DFT results

compound & space group & case & theory & remark & result \\
\hline
elemental silicon & Fd$\bar{3}$m, no. 227 & ordered alloy with titanium at a site fraction x = 1/16 on the silicon sublattice, neutral Si15Ti cell of symmetry F-43m, in shear on (111) along [11-2], other stresses relaxed & r²SCAN & the structure may change to another form before the highest stress; on a k-mesh that may miss the band edges & calculated band gap (from the highest filled to the lowest empty level, so zero if the guest adds carriers, at 28% shear strain) 0.00 eV \\
monoclinic hafnium dioxide & P2$_1$/c, no. 14 & substitutional Mn impurity at the Hf site (Mn$_{\mathrm{Hf}}$), net spin 4 μB at charge +1 and 3 μB at charge 0 & r²SCAN & the spin is unsure; one charge would lose its carrier to a band; the host also self-traps holes; such energies were too low in their lab check & vertical photoionization energy (hole release from charge +1) 0.86 eV \\